formula	symmetry	case	method	remark	result
HgCd3O4 (mercury cadmium oxide)	Pmn2_1, No. 31	-	DFT (r2SCAN)	-	field gradient Vzz (Hg) 9.99 ×10²¹ V/m²; field gradient's asymmetry (Hg) 0.11; quadrupole coupling size (Hg) 93.5 MHz; highest NQR line (Hg) 46.8 MHz
Ni6RhZn	P4/mmm	-	r2SCAN + spin-orbit coupling	-	orbital moments (spins along c, Rh) 0.058 μB; orbital moments (spins along a, Rh) 0.071 μB
skutterudite IrSb3	-	-	GW (G₀W₀@r2SCAN)	-	computed least direct gap 0.51 eV; computed band gap with spin-orbit coupling 0.52 eV; computed least direct gap with spin-orbit coupling 0.52 eV
NbSiSb	P4/nmm, No. 129	holes	r2SCAN + spin-orbit coupling	The undoped crystal's own electrons and holes change the coefficient by 10 μV/K or more up to 10²¹ per cm³ at 300 K, up to 10²¹ at 600 K and up to 10²¹ at 900 K, and the second set's often at heavier doping and lower temperature too. Those values, of which some even have their sign reversed, hang on the overlap, and on giving electrons and holes the same relaxation time. HSE06 gives these bands no gap	highest power factor over relaxation time (300 K) 0.094 ×10¹⁰ W/(m K² s); highest power factor over relaxation time (600 K) 0.083 ×10¹⁰ W/(m K² s)